Task: estimate the DFT (r2SCAN) result for TiAl (titanium aluminide) (P4/mmm) (L1₀, (111)[11-2] shear, other stresses relaxed) (remark: run without spin, though a magnetic state lies lower at the highest stress).
Answer: frequency of the softest non-translational phonon mode in a small supercell under 10.5% shear strain (negative values denote imaginary modes) 2.46 THz

Task: estimate the DFT (r2SCAN) result for WC (P-6m2) (WC-type structure, under a constant hydrostatic tension of 2 GPa, in tension along [2-1-10], other stresses relaxed, stress and strain counted from the hydrostatic state).
Answer: lowest normal-mode frequency of a small supercell at tensile strain ε = 20% (centre-of-mass translations omitted, negative for an unstable mode) 3.35 THz

Q: What does DFT (r2SCAN) give for Ru (ruthenium) (Fm-3m) (under uniaxial compression along [100], all other stress components relaxed) (remark: run without spin, though a magnetic state lies lower at the highest stress)?
A: The frequency of the softest non-translational phonon mode in a small supercell under 8% compressive strain (negative values denote imaginary modes) is 1.11 THz.

Q: What does r2SCAN+rVV10 give for MoS2 (molybdenum disulphide) (P63/mmc) (polytype 2H, tensile axis [0001], other σ_ij = 0)?
A: The lowest normal-mode frequency of a small supercell at tensile strain ε = 8.8% (centre-of-mass translations omitted, negative for an unstable mode) is 0.41 THz.

Q: What does DFT (r2SCAN) give for PtAl2 (Fm-3m) (fluorite-type structure, in tension along [221], other stresses relaxed)?
A: The lowest normal-mode frequency of a small supercell at tensile strain ε = 10% (centre-of-mass translations omitted, negative for an unstable mode) is 0.92 THz.

Task: estimate the DFT (r2SCAN) result for Al3Sc (scandium trialuminide) (Pm-3m) (AuCu₃-type structure, shear strain on (111) in [-1-12], with all other stresses allowed to relax).
Answer: frequency of the softest non-translational phonon mode in a small supercell under 17.5% shear strain (negative values denote imaginary modes) 1.47 THz